With DFT-r2SCAN, we obtain for Nb4InGaC2 in P-6m2 a basal-plane ρe-ph at room temperature of 21.49 μΩ cm, a phonon-limited resistivity along the c axis at room temperature of 71.63 μΩ cm, a λe-ph of 0.437 and an electron mean free path λ (300 K) of 5.371 nm.
With DFT-PBEsol, we obtain for Pd2AsTe in P-6m2 a basal-plane ρe-ph at room temperature of 36.55 μΩ cm, a phonon-limited resistivity along the c axis at room temperature of 31.86 μΩ cm, a λe-ph of 1.000 and an electron mean free path λ (300 K) of 3.518 nm.
Calculations on B11 TiAg with DFT-PBEsol yield a basal-plane ρe-ph at room temperature of 9.282 μΩ cm, a phonon-limited resistivity along the c axis at room temperature of 15.95 μΩ cm, a λe-ph of 0.174 and an electron mean free path λ (300 K) of 18.39 nm.
Calculations on Ca2Ni3P4 in P-4m2 with DFT-r2SCAN yield a basal-plane ρe-ph at room temperature of 23.94 μΩ cm, a phonon-limited resistivity along the c axis at room temperature of 25.10 μΩ cm, a λe-ph of 0.343 and an electron mean free path λ (300 K) of 6.715 nm.
With DFT-r2SCAN, we obtain for the Ta-Cu compound Ta3Cu2 in I4/mmm a basal-plane ρe-ph at room temperature of 18.34 μΩ cm, a phonon-limited resistivity along the c axis at room temperature of 56.56 μΩ cm, a λe-ph of 0.428 and an electron mean free path λ (300 K) of 5.516 nm.
Calculations on the Ta-Mo-Ru-Ir compound TaMoRu3Ir3 in P-6m2 with DFT-r2SCAN yield a basal-plane ρe-ph at room temperature of 17.98 μΩ cm, a phonon-limited resistivity along the c axis at room temperature of 16.71 μΩ cm, a λe-ph of 0.361 and an electron mean free path λ (300 K) of 7.529 nm.
With DFT-PBEsol, we obtain for NbAu3 in P63/mmc (on the lattice of NbPd3) a basal-plane ρe-ph at room temperature of 94.39 μΩ cm, a phonon-limited resistivity along the c axis at room temperature of 100.2 μΩ cm, a λe-ph of 1.183 and an electron mean free path λ (300 K) of 2.342 nm.
With DFT-r2SCAN, we obtain for the Hf-Ag-Cu compound Hf4AgCu in P4/mmm a basal-plane ρe-ph at room temperature of 34.75 μΩ cm, a phonon-limited resistivity along the c axis at room temperature of 59.63 μΩ cm, a λe-ph of 0.386 and an electron mean free path λ (300 K) of 6.653 nm.
Calculations on Ta5Cu in P4/mmm with DFT-PBEsol yield a basal-plane ρe-ph at room temperature of 22.33 μΩ cm, a phonon-limited resistivity along the c axis at room temperature of 52.95 μΩ cm, a λe-ph of 0.833 and an electron mean free path λ (300 K) of 2.948 nm.
Calculations on the Ca-Lu compound CaLu3 in P-6m2 with DFT-r2SCAN (remark: doubtful) yield a basal-plane ρe-ph at room temperature of 112.0 μΩ cm, a phonon-limited resistivity along the c axis at room temperature of 224.6 μΩ cm, a λe-ph of 0.334 and an electron mean free path λ (300 K) of 2.594 nm.
With DFT-r2SCAN, we obtain for ZrHf2Ru3 in P4/mmm a basal-plane ρe-ph at room temperature of 5.990 μΩ cm, a phonon-limited resistivity along the c axis at room temperature of 6.532 μΩ cm, a λe-ph of 0.128 and an electron mean free path λ (300 K) of 42.77 nm.
With DFT-r2SCAN, we obtain for ordered BaZnGe0.5Sn0.5 in P-6m2 (remark: doubtful) a basal-plane ρe-ph at room temperature of 50.44 μΩ cm, a phonon-limited resistivity along the c axis at room temperature of 168.4 μΩ cm, a λe-ph of 0.202 and an electron mean free path λ (300 K) of 9.870 nm.